Calculated properties

transition-state theory on r2SCAN+rVV10 (no better than guessing on published processes) gives the initial uptake of tetrakis(dimethylamido)hafnium after the inhibitor benzaldehyde (100 Pa; a layer with a one-molecule gap in each cell wherever it stays) on clean ruthenium (0001) versus OH-terminated amorphous HfO2 (6.7 OH/nm²) (10 Pa precursor partial pressure) (remark: this method missed its lab check on sticking probabilities; first steps on ideal surfaces, not a film's selectivity; one patch of a glass that a learned potential made; the limits are for a further step that takes 1 s or no time; this approach missed its lab check on selectivity; uptake on Ru(0001) is rough) a lower limit of log10 r_uptake(Ru(0001)) − log10 r_uptake(HfO2) at 250 °C of -3.7, a lower limit of log10 r_uptake(Ru(0001)) − log10 r_uptake(HfO2) at 350 °C of -6.6, an upper limit of log10(R_Ru(0001)/R_HfO2) for uptake at 250 °C of -1.0 and an upper limit of log10(R_Ru(0001)/R_HfO2) for uptake at 350 °C of -2.5.
PBE0-D3(BJ)//ωB97X-D3(BJ) predicts that the gas-phase dissociative electron attachment e⁻ + GaMe3(NH3) → GaMe3⁻ + NH3 (remark: not checked against measurements) has a thermodynamic energy threshold E_thr at 0 K of 0.79 eV.
HSE06 on r2SCAN+rVV10 geometries predicts that a rocksalt (RS) GaN supercell with 12.5 substitutional Mg atoms per 100 cation sites and 4.17 compensating vacancies per 100 N sites (cell and ions relaxed to zero stress, single Ga42Mg6N46 SQS cell) (remark: this method missed its lab check) has a computed energy gap (counting any defect levels) of 1.92 eV.
DFT (PBEsol) predicts that the band of the symmetric stretch of H bonded to B and Si (mixed with the antisymmetric stretch of H bonded to B and Si; one mode per cell) at the reacting site after the step B2H6(g) → BH3* + BH3(g) (at the two atoms of one dimer (bare Si and bare Ge)) on otherwise H-covered Si(001)-2×1 (2.4 nm² cell) (remark: not checked against measurements; the product may have lower forms; rough, from few k-points) has an in-plane IR intensity per cell (x + y) of 200 km/mol.
DD-PBE0 on r2SCAN geometries gives an Ru atom dissolved interstitially in amorphous Al3O3N (charge state +1, averaged over cells) (remark: not checked against measurements; a learned potential made the glass; an electronic state is unsure) a migration energy barrier to a distance of 10 Å, referenced to the lowest site of 2.55 eV.
DFT (r2SCAN) gives the Si vacancy in palladium monosilicide [Pnma] (remark: not checked against measurements) a pressure derivative of the migration enthalpy, ∂Hm/∂p, for hops along c of 4.8 Å³, a Vineyard attempt frequency along c of 6.0 THz and an absolute value of the imaginary vibrational frequency at the transition state for the jump along the c axis of 2.7 THz.
DD-PBE0 on HSE06 geometries predicts that a pair made of the Ga vacancy and an O atom occupying a N lattice site in wurtzite gallium nitride (charge -1, spin 1/2, about C1 symmetry, nucleus: N with 3 Ga at 1.92 to 1.93 Å, with the most spin) has an isotropic hyperfine parameter A_iso of ¹⁴N of 33.9 MHz, a dipolar hyperfine coupling T of ¹⁴N (A∥ = A_iso + 2T) of 37.3 MHz, a ¹⁴N nuclear quadrupole coupling constant of 3.90 MHz and a net unpaired spin inside the atomic Voronoi polyhedron of 0.814 electrons.
rev-vdW-DF2//r2SCAN+rVV10 gives HBr adsorbed on bare amorphous InGaZnO4 (coverage 0.86 per nm², reacted: split into Br (on Zn) and H (on O), 1 Br-H bond opened) (remark: not checked against measurements; one small patch, and a learned potential made the glass) a reactive adsorption energy relative to the gas-phase molecule (negative = exothermic) of -2.47 eV.
B2GP-PLYP-D3(BJ)//ωB97X-D3(BJ) predicts that the gas-phase dissociative electron attachment e⁻ + BH2I → BHI + H⁻ (remark: not checked against measurements) has a thermodynamic energy threshold E_thr at 0 K of 3.83 eV.
RPBE on r2SCAN geometries gives interstitial Co in tantalum disilicide [P6222] (remark: not checked against measurements) a heat of solution of Co from bulk cobalt of 1.10 eV.
ωB97M-V/SMD//B3LYP-D4 gives aqueous-phase scission of the silicon–germanium bond in SiH(GeH3)2-GeH3 (a molecular model for SiGe) by the HF2⁻ ion (1 M etchant, 3 more waters treated explicitly, associative channel) (remark: this method missed its lab check; rough, as its top isn't a saddle; ωB97M-V's barriers for Ge and SiGe are far above those from measured etch rates) a gas-phase electronic contribution to the activation free energy at 25 °C of -14.8 kJ/mol, an implicit solvation contribution to the free energy barrier at 25 °C of 52.5 kJ/mol, a ΔZPE term of the free-energy barrier ΔG‡ at 25 °C of -0.2 kJ/mol, a thermal enthalpy contribution to ΔG‡ at 25 °C of 2.8 kJ/mol and a −TΔS‡ at 25 °C of 48.4 kJ/mol.
optB88-vdW//rev-vdW-DF2 gives MoCpN adsorbed on Mo(111) (remark: the same calculation in rev-vdW-DF2 missed its lab check) a formation energy w.r.t. Mo(s) + CH4(g) + NH3(g) + H2(g) of 2.95 eV.
r2SCAN+rVV10 gives one Sn atom on free-standing single-layer 1T-PtSe2 with one Pt atom removed (remark: this method missed its lab check; the atom pulls one of the sheet's from its place; a much deeper state that heals the lattice may be missing; a lower state that displaces an atom of the sheet isn't counted) a binding strength at the deepest site, measured from the isolated atom (positive if bound) of 3.94 eV, a ΔE at the most stable site vs. bulk Sn of -0.55 eV and an energy at the global minimum site vs. adatom on the pristine sheet of -2.31 eV.
HSE06 (partly with r2SCAN force constants) + T-matrix and Boltzmann transport gives F on As's site in zinc-blende InAs [F-43m] (charge +2, F relaxed off the site, no free-carrier scattering, 1e20 defects/cm³) (remark: the same calculation in r2SCAN missed its lab check on dopants that give free carriers; the defect's scattering is probably a little low) an average rate of phonon scattering by defects at 0.5 THz of 0.75 ns⁻¹, an average rate of phonon scattering by defects at 1 THz of 31 ns⁻¹, an average rate of phonon scattering by defects at 1.5 THz of 78 ns⁻¹ and an average rate of phonon scattering by defects at 2 THz of 81 ns⁻¹.
transition-state theory on rev-vdW-DF2 on r2SCAN+rVV10 geometries predicts that one HF molecule in amorphous SiO2 (remark: not checked against measurements; a learned potential made the glass; uncertain by an order of magnitude or more; a real film may be far more permeable; in some cells a lower path may be missing, or one of the path's saddles is unconfirmed, so the barrier may be too low) has a log10 of the permeability coefficient in mol/(m·s·Pa) at infinite dilution and 200 °C, median over 5 simulation cells of -16.7, a log10 of the permeability coefficient in mol/(m·s·Pa) at infinite dilution and 400 °C, median over 5 simulation cells of -16.1 and a log10 of the permeability coefficient in mol/(m·s·Pa) at infinite dilution and 900 °C, median over 5 simulation cells of -15.5.
LDA on r2SCAN+rVV10 geometries gives a shorted VN/BaTiO3/VN ferroelectric capacitor (tetragonal P4mm film, all layers (001)-oriented) (17 cation planes thick, ending in BaO, rock-salt VN strained to fit the film, abrupt single-domain model) (remark: the same calculation in HSE06 missed its lab check; carriers spilled into the film in r2SCAN+rVV10, so barriers and fields reflect a pinned band edge, not the interface) an electron injection barrier at the electrode from which the polarization points away of -0.45 eV, an electron Schottky barrier height with polarization pointing toward the interface of 0.03 eV, a hole barrier height for polarization directed away from the interface of 2.24 eV and a hole injection barrier at the electrode to which the polarization points of 1.75 eV.
r2SCAN+rVV10//rev-vdW-DF2 gives Ir(CH2CHCH2)(CO)3* → Ir(CH2CHCH2)(CO)2* + CO* on Si-terminated IrSi(011) (b < a < c) (remark: this method puts whole depositions too far uphill) a ΔE_rxn (species adsorbed separately) of -0.59 eV.
scalar-relativistic r2SCAN gives the isolated neutral Mn–Au diatomic system (lowest state found, E(AB) − E(A) − E(B)) (remark: not checked against measurements) an interaction energy ΔE_int at 1.3 Å of 41.43 eV, an interaction energy ΔE_int at 1.4 Å of 26.34 eV, an interaction energy ΔE_int at 1.5 Å of 16.63 eV, an interaction energy ΔE_int at 1.6 Å of 9.784 eV, an interaction energy ΔE_int at 1.8 Å of 2.068 eV and an interaction energy ΔE_int at 2 Å of -1.175 eV.
hybrid DFT (HSE06) gives polar orthorhombic (Pca21) HfO2 with Sn on 6.25% of the cation sites and uncompensated vacancies on 3.12% of the O sites (stress-free, one quasi-random Hf30Sn2O62 cell) (remark: not checked against measurements) a lattice constant a of 5.268 Å, a b of 5.022 Å and a lattice constant c of 5.081 Å.
rev-vdW-DF2 predicts that Ni2Al3(01-11) [P-3m1] (outer planes as cut: Al/Ni/Al/Al at depths of 0.0/0.5/0.9/1.9 Å, axes: 4.0 × 4.0 × 4.9 Å) (remark: not checked against measurements) has a specific surface energy (at mid-range chemical potentials) of 2.20 J m⁻², a specific surface energy (Al-poor limit) of 2.27 J m⁻² and a specific surface energy (Al-rich limit) of 2.13 J m⁻².
transition-state theory on r2SCAN+rVV10 gives the reaction Hf(NEtMe)4 → Hf(NEtMe)3* + NEtMe* (Hf(NEtMe)4 = tetrakis(ethylmethylamido)hafnium) on pristine amorphous HfO2 (lateral cell area 1.19 nm², under 10 Pa of gas) (remark: this method missed its lab check on sticking probabilities; crowded by its periodic images; one patch of a glass that a learned potential made; the adsorbed molecule has a nearly broken bond) a log10 of the site-normalised net rate (s⁻¹) at 150 °C, parallel reactions not considered of 4.1, a log10 of the site-normalised net rate (s⁻¹) at 250 °C, parallel reactions not considered of 4.1, a log10 of the site-normalised net rate (s⁻¹) at 350 °C, parallel reactions not considered of 4.0 and a log10 of the site-normalised net rate (s⁻¹) at 450 °C, parallel reactions not considered of 4.0.
optB88-vdW//rev-vdW-DF2 predicts that the reaction Co(acac)3(g) + Al(CH3CH(CH2)CH3)3(g) → CoAl(s) + 3 CH3C(CH2)CH3(g) + 3 CH3CCH(g) + 6 CO(g) + 6 H2(g) (acac: acetylacetonate) (remark: this method missed its lab check, putting depositions too far uphill) has a reaction energy from total electronic energies of 15.79 eV, a reaction free energy ΔG(T = 200 °C, pi = 1 bar for each gas) of 2.11 eV, a reaction free energy ΔG(T = 300 °C, pi = 1 bar for each gas) of -0.30 eV and a reaction free energy ΔG(T = 400 °C, pi = 1 bar for each gas) of -2.71 eV.
r2SCAN with semicore states gives an O atom (bonded to 1 In and 2 Ga at 1.85 to 2.11 Å) (the lower in coupling of 2 such) in a-In-Ga-O (cation ratio In:Ga = 1:5) (no defects, quench #2) (remark: such values missed their lab check; a learned potential made the glass) a ¹⁷O C_Q of 5.00 MHz.
ωB97M-V//ωB97X-D3(BJ) predicts that ZrF3(OH)⁺ → OH⁺ + ZrF3 (gas phase) (remark: not checked against measurements) has a dissociation energy (T = 0 K) of 6.72 eV.